Relaxed structures from a DFT study of CH3O adsorbed on Ir(111) precovered with 1.9 hfac per nm²

They can include metastable forms and reference structures, such as a clean host or a free molecule. Learned potentials proposed many of the starting structures, and made any amorphous part.

A slab (C16F18H6Ir150O7), relaxed in rev-vdW-DF2 with the first 100 atoms held:
197
Lattice="13.643 0 0 -6.8215 11.8152 0 0 0 30" pbc="T T F"
Ir 1.364 0.788 6
Ir 4.093 0.788 6
Ir 6.821 0.788 6
Ir 9.55 0.788 6
Ir 12.279 0.788 6
Ir 0 3.151 6
Ir 2.729 3.151 6
Ir 5.457 3.151 6
Ir 8.186 3.151 6
Ir 10.914 3.151 6
Ir -1.364 5.514 6
Ir 1.364 5.514 6
Ir 4.093 5.514 6
Ir 6.822 5.514 6
Ir 9.55 5.514 6
Ir -2.729 7.877 6
Ir 0 7.877 6
Ir 2.729 7.877 6
Ir 5.457 7.877 6
Ir 8.186 7.877 6
Ir -4.093 10.24 6
Ir -1.364 10.24 6
Ir 1.364 10.24 6
Ir 4.093 10.24 6
Ir 6.822 10.24 6
Ir 0 0 8.228
Ir 2.729 0 8.228
Ir 5.457 0 8.228
Ir 8.186 0 8.228
Ir 10.914 0 8.228
Ir -1.364 2.363 8.228
Ir 1.364 2.363 8.228
Ir 4.093 2.363 8.228
Ir 6.822 2.363 8.228
Ir 9.55 2.363 8.228
Ir -2.729 4.726 8.228
Ir 0 4.726 8.228
Ir 2.729 4.726 8.228
Ir 5.457 4.726 8.228
Ir 8.186 4.726 8.228
Ir -4.093 7.089 8.228
Ir -1.364 7.089 8.228
Ir 1.364 7.089 8.228
Ir 4.093 7.089 8.228
Ir 6.821 7.089 8.228
Ir -5.457 9.452 8.228
Ir -2.729 9.452 8.228
Ir 0 9.452 8.228
Ir 2.729 9.452 8.228
Ir 5.457 9.452 8.228
Ir 0 1.575 10.456
Ir 2.729 1.575 10.456
Ir 5.457 1.575 10.456
Ir 8.186 1.575 10.456
Ir 10.914 1.575 10.456
Ir -1.364 3.938 10.456
Ir 1.364 3.938 10.456
Ir 4.093 3.938 10.456
Ir 6.822 3.938 10.456
Ir 9.55 3.938 10.456
Ir -2.729 6.301 10.456
Ir 0 6.301 10.456
Ir 2.729 6.301 10.456
Ir 5.457 6.301 10.456
Ir 8.186 6.301 10.456
Ir -4.093 8.665 10.456
Ir -1.364 8.665 10.456
Ir 1.364 8.665 10.456
Ir 4.093 8.665 10.456
Ir 6.821 8.665 10.456
Ir -5.457 11.027 10.456
Ir -2.729 11.027 10.456
Ir 0 11.027 10.456
Ir 2.729 11.027 10.456
Ir 5.457 11.027 10.456
Ir 1.364 0.788 12.684
Ir 4.093 0.788 12.684
Ir 6.821 0.788 12.684
Ir 9.55 0.788 12.684
Ir 12.279 0.788 12.684
Ir 0 3.151 12.684
Ir 2.729 3.151 12.684
Ir 5.457 3.151 12.684
Ir 8.186 3.151 12.684
Ir 10.914 3.151 12.684
Ir -1.364 5.514 12.684
Ir 1.364 5.514 12.684
Ir 4.093 5.514 12.684
Ir 6.822 5.514 12.684
Ir 9.55 5.514 12.684
Ir -2.729 7.877 12.684
Ir 0 7.877 12.684
Ir 2.729 7.877 12.684
Ir 5.457 7.877 12.684
Ir 8.186 7.877 12.684
Ir -4.093 10.24 12.684
Ir -1.364 10.24 12.684
Ir 1.364 10.24 12.684
Ir 4.093 10.24 12.684
Ir 6.822 10.24 12.684
Ir 0 0 14.882
Ir 2.724 0.004 14.881
Ir 5.46 0.006 14.898
Ir 8.17 0.011 14.918
Ir 10.914 0 14.88
Ir 9.554 2.344 14.942
Ir -1.363 2.363 14.881
Ir 1.346 2.367 14.942
Ir 4.098 2.381 14.928
Ir 6.814 2.362 14.91
Ir 0.019 4.736 14.916
Ir 2.731 4.734 14.911
Ir 8.169 4.722 14.929
Ir 10.914 4.719 14.881
Ir -1.351 7.081 14.904
Ir 1.368 7.084 14.899
Ir 4.106 7.075 14.928
Ir 6.825 7.082 14.91
Ir 9.543 7.089 14.898
Ir -2.743 9.444 14.904
Ir 8.186 9.431 14.918
Ir 0.001 9.468 14.904
Ir 2.736 9.454 14.882
Ir 5.472 9.467 14.942
Ir 5.458 4.725 14.975
Ir -2.717 6.283 17.047
Ir -1.366 8.663 17.043
Ir 1.374 8.686 17.047
Ir -2.752 11.025 17.049
Ir 2.709 1.526 17.06
Ir 0.025 1.592 17.101
Ir 10.888 1.591 17.098
Ir 4.088 3.892 17.112
Ir 9.603 3.95 17.061
Ir -1.356 3.952 17.066
Ir 6.862 3.96 17.111
Ir -0.032 6.305 17.128
Ir 5.42 6.324 17.113
Ir -4.078 8.692 17.13
Ir 4.06 8.706 17.065
Ir -5.452 11.015 17.07
Ir 0.01 11.001 17.131
Ir 2.712 11.029 17.066
Ir 5.453 10.999 17.095
Ir 5.43 1.53 17.155
Ir 8.18 1.597 17.19
Ir 1.388 3.935 17.188
Ir 2.702 6.345 17.154
Ir 8.233 6.304 17.159
Ir 6.805 8.648 17.184
O 12.277 0.791 18.587
C 7.417 2.201 19.113
O 7.221 3.569 19.05
O 3.575 3.781 19.053
C 2.291 4.294 19.114
O 5.576 6.84 19.05
C 6.665 7.693 19.113
C 6.01 1.551 19.237
C 2.431 5.837 19.238
O 0.132 6.588 19.214
C 7.928 6.797 19.239
O -3.908 8.406 19.214
O -0.318 10.998 19.215
C 5.923 0.184 19.71
C 1.29 6.596 19.707
C 9.158 7.403 19.71
H 5.342 2.228 19.79
H 7.675 5.881 19.794
H 3.351 6.079 19.791
C 12.276 0.797 20.035
F 1.582 2.261 20.176
F 9.533 2.6 20.173
F 5.263 9.329 20.172
C 8.364 1.931 20.299
C 1.583 3.609 20.3
C 6.427 8.649 20.297
H 11.392 0.243 20.377
H 13.199 0.312 20.378
F 8.66 0.612 20.435
H 12.235 1.842 20.371
F 0.291 4.008 20.433
F 7.422 9.565 20.431
F 3.813 0.44 20.766
F 9.98 5.446 20.772
F 2.578 8.283 20.772
C -3.781 6.784 20.942
C 1.472 7.519 20.937
C -1.786 11.699 20.943
F -2.559 7.299 21.125
F 0.419 8.327 21.11
F -1.94 10.385 21.134
F 7.796 2.335 21.461
F 2.214 3.902 21.463
F 6.36 7.957 21.461
F 5.585 0.424 22.052
F 1.638 6.776 22.052
F 9.127 7.003 22.054

A slab (C16F18H6Ir150O7), relaxed in rev-vdW-DF2 with the first 100 atoms held:
197
Lattice="13.643 0 0 -6.8215 11.8152 0 0 0 30" pbc="T T F"
Ir 1.364 0.788 6
Ir 4.093 0.788 6
Ir 6.821 0.788 6
Ir 9.55 0.788 6
Ir 12.279 0.788 6
Ir 0 3.151 6
Ir 2.729 3.151 6
Ir 5.457 3.151 6
Ir 8.186 3.151 6
Ir 10.914 3.151 6
Ir -1.364 5.514 6
Ir 1.364 5.514 6
Ir 4.093 5.514 6
Ir 6.822 5.514 6
Ir 9.55 5.514 6
Ir -2.729 7.877 6
Ir 0 7.877 6
Ir 2.729 7.877 6
Ir 5.457 7.877 6
Ir 8.186 7.877 6
Ir -4.093 10.24 6
Ir -1.364 10.24 6
Ir 1.364 10.24 6
Ir 4.093 10.24 6
Ir 6.822 10.24 6
Ir 0 0 8.228
Ir 2.729 0 8.228
Ir 5.457 0 8.228
Ir 8.186 0 8.228
Ir 10.914 0 8.228
Ir -1.364 2.363 8.228
Ir 1.364 2.363 8.228
Ir 4.093 2.363 8.228
Ir 6.822 2.363 8.228
Ir 9.55 2.363 8.228
Ir -2.729 4.726 8.228
Ir 0 4.726 8.228
Ir 2.729 4.726 8.228
Ir 5.457 4.726 8.228
Ir 8.186 4.726 8.228
Ir -4.093 7.089 8.228
Ir -1.364 7.089 8.228
Ir 1.364 7.089 8.228
Ir 4.093 7.089 8.228
Ir 6.821 7.089 8.228
Ir -5.457 9.452 8.228
Ir -2.729 9.452 8.228
Ir 0 9.452 8.228
Ir 2.729 9.452 8.228
Ir 5.457 9.452 8.228
Ir 0 1.575 10.456
Ir 2.729 1.575 10.456
Ir 5.457 1.575 10.456
Ir 8.186 1.575 10.456
Ir 10.914 1.575 10.456
Ir -1.364 3.938 10.456
Ir 1.364 3.938 10.456
Ir 4.093 3.938 10.456
Ir 6.822 3.938 10.456
Ir 9.55 3.938 10.456
Ir -2.729 6.301 10.456
Ir 0 6.301 10.456
Ir 2.729 6.301 10.456
Ir 5.457 6.301 10.456
Ir 8.186 6.301 10.456
Ir -4.093 8.665 10.456
Ir -1.364 8.665 10.456
Ir 1.364 8.665 10.456
Ir 4.093 8.665 10.456
Ir 6.821 8.665 10.456
Ir -5.457 11.027 10.456
Ir -2.729 11.027 10.456
Ir 0 11.027 10.456
Ir 2.729 11.027 10.456
Ir 5.457 11.027 10.456
Ir 1.364 0.788 12.684
Ir 4.093 0.788 12.684
Ir 6.821 0.788 12.684
Ir 9.55 0.788 12.684
Ir 12.279 0.788 12.684
Ir 0 3.151 12.684
Ir 2.729 3.151 12.684
Ir 5.457 3.151 12.684
Ir 8.186 3.151 12.684
Ir 10.914 3.151 12.684
Ir -1.364 5.514 12.684
Ir 1.364 5.514 12.684
Ir 4.093 5.514 12.684
Ir 6.822 5.514 12.684
Ir 9.55 5.514 12.684
Ir -2.729 7.877 12.684
Ir 0 7.877 12.684
Ir 2.729 7.877 12.684
Ir 5.457 7.877 12.684
Ir 8.186 7.877 12.684
Ir -4.093 10.24 12.684
Ir -1.364 10.24 12.684
Ir 1.364 10.24 12.684
Ir 4.093 10.24 12.684
Ir 6.822 10.24 12.684
Ir 0 -0.001 14.875
Ir 2.724 0.005 14.878
Ir 5.461 0.007 14.896
Ir 8.17 0.013 14.917
Ir -1.354 2.36 14.899
Ir 1.346 2.368 14.944
Ir 4.094 2.385 14.925
Ir 6.809 2.363 14.91
Ir 9.53 2.359 14.89
Ir 0.017 4.733 14.917
Ir 2.728 4.734 14.914
Ir 8.164 4.729 14.927
Ir 10.913 4.718 14.881
Ir -1.35 7.08 14.905
Ir 1.368 7.084 14.9
Ir 4.104 7.079 14.933
Ir 6.821 7.084 14.908
Ir 9.542 7.088 14.898
Ir -2.74 9.442 14.901
Ir 8.186 9.43 14.91
Ir 0.002 9.469 14.906
Ir 2.738 9.457 14.884
Ir 5.47 9.466 14.938
Ir 4.1 11.81 14.9
Ir 5.453 4.728 14.976
Ir 10.866 1.602 17.048
Ir -2.717 6.274 17.046
Ir -1.363 8.664 17.044
Ir 1.376 8.69 17.047
Ir -5.431 11.003 17.046
Ir -2.747 11.024 17.046
Ir -0.013 1.546 17.142
Ir 2.71 1.522 17.061
Ir 5.426 1.53 17.146
Ir -1.363 3.931 17.07
Ir 4.081 3.889 17.11
Ir 9.595 3.946 17.056
Ir 6.86 3.962 17.11
Ir -0.036 6.299 17.127
Ir 5.418 6.331 17.113
Ir -4.074 8.684 17.124
Ir 4.06 8.72 17.07
Ir 0.018 11.002 17.13
Ir 2.724 11.048 17.071
Ir 5.469 11.048 17.136
Ir 8.183 1.606 17.207
Ir 1.377 3.93 17.192
Ir 2.699 6.345 17.154
Ir 8.227 6.308 17.155
Ir 6.807 8.65 17.181
O 13.052 0.329 18.809
O 3.573 3.782 19.05
O 5.576 6.842 19.048
C 7.39 2.212 19.118
O 7.182 3.578 19.052
C 2.288 4.293 19.115
C 6.663 7.696 19.111
C 5.988 1.552 19.231
C 2.429 5.836 19.239
O 0.129 6.582 19.21
C 7.927 6.8 19.236
O -3.911 8.409 19.207
O -0.311 11.006 19.211
H 11.326 1.377 19.418
C 5.91 0.183 19.7
C 1.287 6.595 19.704
C 9.156 7.408 19.707
C 12.19 0.823 19.843
H 5.311 2.222 19.779
H 7.674 5.885 19.791
H 3.347 6.079 19.792
F 1.595 2.262 20.185
F 9.46 2.676 20.236
F 5.25 9.308 20.183
C 8.318 1.955 20.322
C 1.588 3.609 20.304
C 6.428 8.65 20.298
F 8.663 0.649 20.444
F 0.295 4.003 20.44
F 7.408 9.576 20.42
H 4.997 11.781 20.421
H -0.868 1.504 20.479
F 3.856 0.537 20.848
F 2.61 8.215 20.837
F 9.854 5.461 20.882
C 1.456 7.516 20.938
C -1.798 11.677 20.93
C -3.783 6.812 20.951
F -2.514 7.227 21.043
F 0.442 8.383 21.049
F -2.067 10.368 21.011
F 7.705 2.319 21.475
F 2.222 3.911 21.464
F 6.382 7.954 21.461
F 5.655 0.246 22.061
F 1.513 6.768 22.062
F 9.2 7.181 22.07

A slab (C16F18H6Ir150O7), relaxed in rev-vdW-DF2 with the first 100 atoms held:
197
Lattice="13.643 0 0 -6.8215 11.8152 0 0 0 30" pbc="T T F"
Ir 1.364 0.788 6
Ir 4.093 0.788 6
Ir 6.821 0.788 6
Ir 9.55 0.788 6
Ir 12.279 0.788 6
Ir 0 3.151 6
Ir 2.729 3.151 6
Ir 5.457 3.151 6
Ir 8.186 3.151 6
Ir 10.914 3.151 6
Ir -1.364 5.514 6
Ir 1.364 5.514 6
Ir 4.093 5.514 6
Ir 6.822 5.514 6
Ir 9.55 5.514 6
Ir -2.729 7.877 6
Ir 0 7.877 6
Ir 2.729 7.877 6
Ir 5.457 7.877 6
Ir 8.186 7.877 6
Ir -4.093 10.24 6
Ir -1.364 10.24 6
Ir 1.364 10.24 6
Ir 4.093 10.24 6
Ir 6.822 10.24 6
Ir 0 0 8.228
Ir 2.729 0 8.228
Ir 5.457 0 8.228
Ir 8.186 0 8.228
Ir 10.914 0 8.228
Ir -1.364 2.363 8.228
Ir 1.364 2.363 8.228
Ir 4.093 2.363 8.228
Ir 6.822 2.363 8.228
Ir 9.55 2.363 8.228
Ir -2.729 4.726 8.228
Ir 0 4.726 8.228
Ir 2.729 4.726 8.228
Ir 5.457 4.726 8.228
Ir 8.186 4.726 8.228
Ir -4.093 7.089 8.228
Ir -1.364 7.089 8.228
Ir 1.364 7.089 8.228
Ir 4.093 7.089 8.228
Ir 6.821 7.089 8.228
Ir -5.457 9.452 8.228
Ir -2.729 9.452 8.228
Ir 0 9.452 8.228
Ir 2.729 9.452 8.228
Ir 5.457 9.452 8.228
Ir 0 1.575 10.456
Ir 2.729 1.575 10.456
Ir 5.457 1.575 10.456
Ir 8.186 1.575 10.456
Ir 10.914 1.575 10.456
Ir -1.364 3.938 10.456
Ir 1.364 3.938 10.456
Ir 4.093 3.938 10.456
Ir 6.822 3.938 10.456
Ir 9.55 3.938 10.456
Ir -2.729 6.301 10.456
Ir 0 6.301 10.456
Ir 2.729 6.301 10.456
Ir 5.457 6.301 10.456
Ir 8.186 6.301 10.456
Ir -4.093 8.665 10.456
Ir -1.364 8.665 10.456
Ir 1.364 8.665 10.456
Ir 4.093 8.665 10.456
Ir 6.821 8.665 10.456
Ir -5.457 11.027 10.456
Ir -2.729 11.027 10.456
Ir 0 11.027 10.456
Ir 2.729 11.027 10.456
Ir 5.457 11.027 10.456
Ir 1.364 0.788 12.684
Ir 4.093 0.788 12.684
Ir 6.821 0.788 12.684
Ir 9.55 0.788 12.684
Ir 12.279 0.788 12.684
Ir 0 3.151 12.684
Ir 2.729 3.151 12.684
Ir 5.457 3.151 12.684
Ir 8.186 3.151 12.684
Ir 10.914 3.151 12.684
Ir -1.364 5.514 12.684
Ir 1.364 5.514 12.684
Ir 4.093 5.514 12.684
Ir 6.822 5.514 12.684
Ir 9.55 5.514 12.684
Ir -2.729 7.877 12.684
Ir 0 7.877 12.684
Ir 2.729 7.877 12.684
Ir 5.457 7.877 12.684
Ir 8.186 7.877 12.684
Ir -4.093 10.24 12.684
Ir -1.364 10.24 12.684
Ir 1.364 10.24 12.684
Ir 4.093 10.24 12.684
Ir 6.822 10.24 12.684
Ir 5.45 -0.001 14.901
Ir 8.167 0.005 14.918
Ir 10.912 0.001 14.875
Ir 9.554 2.342 14.931
Ir -1.362 2.365 14.879
Ir 1.347 2.368 14.94
Ir 4.094 2.373 14.926
Ir 6.814 2.353 14.905
Ir 0.019 4.737 14.915
Ir 2.731 4.734 14.909
Ir 5.454 4.708 14.949
Ir 8.166 4.722 14.931
Ir 10.913 4.723 14.89
Ir -1.348 7.083 14.895
Ir 1.37 7.084 14.901
Ir 4.094 7.08 14.906
Ir 6.829 7.089 14.921
Ir 9.542 7.089 14.902
Ir -2.743 9.442 14.898
Ir 8.192 9.439 14.907
Ir -0.003 9.465 14.917
Ir 2.733 9.453 14.884
Ir 5.468 9.464 14.937
Ir -6.808 11.812 14.903
Ir -4.11 11.806 14.912
Ir -2.713 6.293 17.047
Ir -2.749 11.005 17.049
Ir 2.72 1.55 17.057
Ir 0.017 1.614 17.098
Ir 10.883 1.595 17.095
Ir 4.1 3.911 17.116
Ir 9.601 3.944 17.054
Ir -1.361 3.961 17.068
Ir 6.841 3.955 17.109
Ir -0.022 6.303 17.123
Ir 5.443 6.33 17.072
Ir 8.175 6.294 17.126
Ir -1.374 8.658 17.052
Ir 1.385 8.68 17.053
Ir 4.086 8.676 17.079
Ir -5.469 11.037 17.126
Ir 0.008 10.996 17.135
Ir 2.71 11.02 17.065
Ir 5.414 11.004 17.068
Ir 5.429 1.527 17.154
Ir 8.18 1.594 17.182
Ir 1.392 3.939 17.185
Ir 2.73 6.348 17.175
Ir -4.061 8.642 17.179
Ir 6.817 8.678 17.178
O 12.263 0.826 18.575
O 7.224 3.566 19.037
C 7.42 2.2 19.105
O 3.565 3.761 19.055
C 2.284 4.28 19.116
C 7.561 9.265 19.113
O -5.881 10.631 19.06
C 6.012 1.554 19.235
O 8.494 6.247 19.195
O 0.139 6.588 19.213
O -0.312 11.004 19.219
C 2.431 5.818 19.254
C -4.673 8.614 19.253
C 5.92 0.19 19.705
C 1.296 6.592 19.707
C 9.038 7.246 19.728
H 5.346 2.235 19.785
H 3.338 6.042 19.832
H -4.033 9.281 19.847
C 12.248 0.897 20.022
F 5.404 9.584 20.131
F 1.568 2.248 20.173
F 9.515 2.64 20.188
C 8.364 1.938 20.295
H 12.195 1.955 20.31
C 1.571 3.595 20.297
C 6.604 8.977 20.289
H 11.364 0.351 20.378
H 13.172 0.431 20.387
F 8.692 0.625 20.415
F 0.281 3.999 20.427
F 6.37 7.652 20.453
F 3.851 0.544 20.828
F -2.495 7.359 20.786
F 2.648 8.203 20.824
C 1.48 7.525 20.929
C -1.795 11.701 20.932
C -3.769 6.944 20.994
F 0.483 8.413 21.029
F -2.057 10.386 21.035
F 9.893 5.638 21.279
F 7.775 2.31 21.458
F 2.199 3.887 21.464
F 7.13 9.441 21.451
F 5.641 0.289 22.064
F 1.523 6.791 22.063
F -4.26 7.616 22.057

A slab (C16F18H6Ir150O7), relaxed in rev-vdW-DF2 with the first 100 atoms held:
197
Lattice="13.643 0 0 -6.8215 11.8152 0 0 0 30" pbc="T T F"
Ir 1.364 0.788 6
Ir 4.093 0.788 6
Ir 6.821 0.788 6
Ir 9.55 0.788 6
Ir 12.279 0.788 6
Ir 0 3.151 6
Ir 2.729 3.151 6
Ir 5.457 3.151 6
Ir 8.186 3.151 6
Ir 10.914 3.151 6
Ir -1.364 5.514 6
Ir 1.364 5.514 6
Ir 4.093 5.514 6
Ir 6.822 5.514 6
Ir 9.55 5.514 6
Ir -2.729 7.877 6
Ir 0 7.877 6
Ir 2.729 7.877 6
Ir 5.457 7.877 6
Ir 8.186 7.877 6
Ir -4.093 10.24 6
Ir -1.364 10.24 6
Ir 1.364 10.24 6
Ir 4.093 10.24 6
Ir 6.822 10.24 6
Ir 0 0 8.228
Ir 2.729 0 8.228
Ir 5.457 0 8.228
Ir 8.186 0 8.228
Ir 10.914 0 8.228
Ir -1.364 2.363 8.228
Ir 1.364 2.363 8.228
Ir 4.093 2.363 8.228
Ir 6.822 2.363 8.228
Ir 9.55 2.363 8.228
Ir -2.729 4.726 8.228
Ir 0 4.726 8.228
Ir 2.729 4.726 8.228
Ir 5.457 4.726 8.228
Ir 8.186 4.726 8.228
Ir -4.093 7.089 8.228
Ir -1.364 7.089 8.228
Ir 1.364 7.089 8.228
Ir 4.093 7.089 8.228
Ir 6.821 7.089 8.228
Ir -5.457 9.452 8.228
Ir -2.729 9.452 8.228
Ir 0 9.452 8.228
Ir 2.729 9.452 8.228
Ir 5.457 9.452 8.228
Ir 0 1.575 10.456
Ir 2.729 1.575 10.456
Ir 5.457 1.575 10.456
Ir 8.186 1.575 10.456
Ir 10.914 1.575 10.456
Ir -1.364 3.938 10.456
Ir 1.364 3.938 10.456
Ir 4.093 3.938 10.456
Ir 6.822 3.938 10.456
Ir 9.55 3.938 10.456
Ir -2.729 6.301 10.456
Ir 0 6.301 10.456
Ir 2.729 6.301 10.456
Ir 5.457 6.301 10.456
Ir 8.186 6.301 10.456
Ir -4.093 8.665 10.456
Ir -1.364 8.665 10.456
Ir 1.364 8.665 10.456
Ir 4.093 8.665 10.456
Ir 6.821 8.665 10.456
Ir -5.457 11.027 10.456
Ir -2.729 11.027 10.456
Ir 0 11.027 10.456
Ir 2.729 11.027 10.456
Ir 5.457 11.027 10.456
Ir 1.364 0.788 12.684
Ir 4.093 0.788 12.684
Ir 6.821 0.788 12.684
Ir 9.55 0.788 12.684
Ir 12.279 0.788 12.684
Ir 0 3.151 12.684
Ir 2.729 3.151 12.684
Ir 5.457 3.151 12.684
Ir 8.186 3.151 12.684
Ir 10.914 3.151 12.684
Ir -1.364 5.514 12.684
Ir 1.364 5.514 12.684
Ir 4.093 5.514 12.684
Ir 6.822 5.514 12.684
Ir 9.55 5.514 12.684
Ir -2.729 7.877 12.684
Ir 0 7.877 12.684
Ir 2.729 7.877 12.684
Ir 5.457 7.877 12.684
Ir 8.186 7.877 12.684
Ir -4.093 10.24 12.684
Ir -1.364 10.24 12.684
Ir 1.364 10.24 12.684
Ir 4.093 10.24 12.684
Ir 6.822 10.24 12.684
Ir 5.45 -0.001 14.9
Ir 8.166 0.004 14.92
Ir 10.912 0.001 14.876
Ir 9.553 2.341 14.932
Ir -1.362 2.364 14.879
Ir 1.347 2.368 14.939
Ir 4.094 2.373 14.925
Ir 6.815 2.353 14.904
Ir 0.02 4.737 14.915
Ir 2.731 4.734 14.909
Ir 5.454 4.709 14.948
Ir 8.167 4.723 14.931
Ir 10.913 4.723 14.889
Ir -1.347 7.083 14.896
Ir 1.37 7.083 14.902
Ir 4.093 7.08 14.906
Ir 6.829 7.089 14.92
Ir 9.542 7.089 14.901
Ir -2.741 9.442 14.897
Ir 8.192 9.438 14.907
Ir -0.002 9.465 14.918
Ir 2.733 9.453 14.885
Ir 5.467 9.464 14.937
Ir -6.809 11.812 14.902
Ir -4.111 11.806 14.912
Ir -2.711 6.292 17.046
Ir -2.747 11.006 17.047
Ir 2.721 1.549 17.056
Ir 0.017 1.613 17.099
Ir 10.882 1.595 17.095
Ir 4.101 3.91 17.113
Ir 9.602 3.945 17.054
Ir -1.361 3.961 17.068
Ir 6.842 3.957 17.109
Ir -0.021 6.302 17.124
Ir 5.444 6.33 17.071
Ir 8.174 6.294 17.127
Ir -1.372 8.657 17.053
Ir 1.385 8.68 17.055
Ir 4.086 8.676 17.08
Ir -5.471 11.037 17.126
Ir 0.004 10.996 17.142
Ir 2.709 11.02 17.067
Ir 5.413 11.003 17.069
Ir 5.433 1.529 17.15
Ir 8.18 1.596 17.184
Ir 1.394 3.937 17.186
Ir 2.731 6.347 17.176
Ir -4.059 8.643 17.173
Ir 6.817 8.676 17.174
O 12.264 0.827 18.575
O 7.224 3.57 19.039
C 7.419 2.207 19.104
O 3.574 3.756 19.052
C 2.291 4.271 19.115
C 7.562 9.257 19.109
O -5.896 10.628 19.058
C 6.006 1.555 19.226
O 8.515 6.26 19.196
O 0.142 6.576 19.218
O -0.329 11.004 19.229
C 2.436 5.809 19.254
C -4.669 8.63 19.251
C 5.944 0.201 19.735
C 1.301 6.582 19.709
C 9.095 7.26 19.695
H 5.346 2.239 19.78
H 3.344 6.034 19.83
H -4.032 9.31 19.832
C 12.249 0.9 20.022
F 1.611 2.235 20.185
F 9.505 2.649 20.201
F 5.425 9.59 20.164
C 8.36 1.937 20.295
H 12.194 1.959 20.309
C 1.586 3.583 20.299
C 6.612 8.951 20.286
H 11.367 0.353 20.379
H 13.174 0.437 20.387
F 8.697 0.624 20.402
F 0.288 3.963 20.421
F 6.353 7.628 20.411
F -3.049 11.605 20.554
F -3.263 5.66 20.92
C -3.645 6.945 20.912
C 1.487 7.513 20.932
F -2.538 7.72 20.892
F 2.68 8.15 20.859
F 0.519 8.434 21.003
C -1.756 11.721 20.975
F 7.764 2.287 21.462
F 2.204 3.895 21.466
F 7.167 9.365 21.456
F -1.406 10.576 21.571
F 5.118 0.901 21.876
F 1.472 6.78 22.068
F 9.324 7.203 22.055
